Calculated properties

elementary step H₂O* + F* ⟶ HF* + OH* on F-precovered Mo(110) at 10.7 F per nm², surface cell area 1.12 nm² by harmonic transition-state theory on optB88-vdW//rev-vdW-DF2 (remark: the same calculation in rev-vdW-DF2 missed its lab check on clean surfaces' barriers; an adsorbed state may be short-lived; the layer has a lower arrangement that the search missed; the layer rearranges into a higher form than its reference, and a lower one may exist) -> base-10 logarithm of the per-site reverse rate constant in s⁻¹ at 300 °C and unit coverages 10.3
reaction Ru(PhEt)(chd)* + O* → Ru(cyclo[CH2CHCHCHCHCH])(PhEt)* + OH* on Ru(10-15), PhEt: ethylbenzene, chd: 1,3-cyclohexadiene by harmonic transition-state theory on rev-vdW-DF2 (remark: this method missed its lab check on barriers; the barrier may be far too high, as the path may not begin at the reactant's lowest pose) -> base-10 logarithm of the per-site reverse rate constant in s⁻¹ at 300 °C and unit coverages 0.1
SiCl₃I* → SiCl₃* + I* on the Si-terminated tetragonal MoSi₂(112) surface by harmonic transition-state theory on RPBE//rev-vdW-DF2 -> base-10 logarithm of the per-site reverse rate constant in s⁻¹ at 300 °C and unit coverages -6.5, common logarithm of the reaction probability per molecule striking the surface from the gas at 300 °C -12.1
cleavage of adsorbed SiI₂ into adsorbed SiI and one I adatom on the Si-terminated (021) face of TiSi₂ in the C49 structure (lattice constants ordered a < c < b) by harmonic transition-state theory on r2SCAN+rVV10//rev-vdW-DF2 (remark: the same calculation in rev-vdW-DF2 missed its lab check on barriers; the saddle has no imaginary mode on a rigid slab) -> base-10 logarithm of the per-site reverse rate constant in s⁻¹ at 300 °C and unit coverages 3.2, common logarithm of the reaction probability per molecule striking the surface from the gas at 300 °C 0.0
Rh(111) surface reaction step Zn(C₂H₅)(s) + RhF₆(s) → Zn(C₂H₅)F(s) + RhF₅(s), with (s) denoting an adsorbed surface species by harmonic transition-state theory on rev-vdW-DF2 (remark: this method missed its lab check on barriers; the saddle is only one stage's, and another may be higher; a lower minimum than the products' lies just after the saddle; DFT didn't follow the whole path) -> base-10 logarithm of the per-site reverse rate constant in s⁻¹ at 300 °C and unit coverages 1.3
surface reaction Co(CH₃)Cl_ads → CoCl_ads + CH₃_ads at the Al/Co-terminated (110) surface of CoAl by harmonic transition-state theory on RPBE//rev-vdW-DF2 (remark: the program warned about an electronic state) -> base-10 logarithm of the per-site reverse rate constant in s⁻¹ at 300 °C and unit coverages 5.2
dissociation of surface-bound cyclo[CH(SiI)CHCHCHCH] into cyclo[CH(Si)CHCHCHCH]* and I* on TaSi₂(101̄2) terminated by Si by harmonic transition-state theory on r2SCAN+rVV10//rev-vdW-DF2 (remark: the same calculation in rev-vdW-DF2 missed its lab check on barriers; the surface itself rearranges; the barrier may be too low, as DFT didn't follow the whole path) -> base-10 logarithm of the per-site reverse rate constant in s⁻¹ at 300 °C and unit coverages 6.0
Mo(HCl)NCl₂* → MoNCl₂* + HCl* on the Mo/N-terminated β-Mo₂N(001) surface by harmonic transition-state theory on rev-vdW-DF2 (remark: this method missed its lab check on barriers) -> base-10 logarithm of the per-site reverse rate constant in s⁻¹ at 300 °C and unit coverages 10.7